Simulation summary

With ωB97M-V/SMD//B3LYP-D4 with 12 explicit outer waters, we obtain for the dissociation step [Mg(OH)(H2O)5]⁺ = [Mg(OH)2(H2O)4] + H⁺ (aqueous) (remark: this method missed its lab check; the method's mean absolute error on like measurements is 1.6 log units) a −log₁₀ Ka (T = 25 °C) of 12.6 and a standard Gibbs energy of reaction (ΔrG°) at 25 °C of 72.1 kJ/mol.